1. MoSi4W [Cmmm], (100) face, 11.2 Å thick film: vdW-DF-cx electronic density of states near the Fermi level (within about 0.2 eV) 0.417 states/eV per atom
2. B-tantalum pentoxide [C2/c], (001) face, 5.4 Å thick film: optB86b-vdW CBM depth below vacuum 4.9 eV; vs experiment: Ta2O5 (phase not stated): electron affinity 3.3 eV
3. Ge7Si [R3]: PBEsol length of lattice vector a 9.744 angstrom, cell length c 6.000 angstrom
4. Ba2GeSi, (010) film, slab thickness of about 8 Å, surface indexed in the ordered cell: PBE+D3(BJ) WF 3.1 eV
5. GaInLi3 [R3m], (11-20) face, 11.5 Å thick film: RPBE WF 3.5 eV
6. ferrite (iron), (001) face, 9.9 Å thick film: PBE mean nearest-neighbour distance 2.442 angstrom, film thickness (nucleus to nucleus) 8.515 angstrom, shortest interatomic contact 2.434 angstrom
7. GeSSeSn [P2_1/m]: rev-vdW-DF2 heat of formation -0.4 eV per atom
8. alpha-quartz silica, (0001) face, 5.5 Å thick film: PBEsol+D3(BJ) (remark: doubtful: it includes the strain energy of another functional's geometry) specific surface energy 2.4 J m-2; vs experiment: SiO2 (quartz, P3121): mean surface energy 0.78 J/m² (powder)
9. Al10MoTi [P312], neutral vacancy on the aluminum sublattice (V_Al) (site 3 of 5), 36-atom cell, μi = μi(pure element): SCAN (remark: doubtful: it includes the strain energy of another functional's geometry) energy of formation 2.3 eV
10. C2NbTa [R-3m]: SCAN electronic density of states near the Fermi level (within about 0.4 eV) 0.329 states/eV per atom
11. SnGe [P3m1], (11-20) surface, 8.6 Å film, hydrogen-capped: PBEsol+D3(BJ) CBM depth below vacuum 3.9 eV
12. vanadium dioxide (VO2), (100) film, roughly 11 angstroms thick: PBE electronic density of states near the Fermi level (within about 0.2 eV) 0.651 states/eV per atom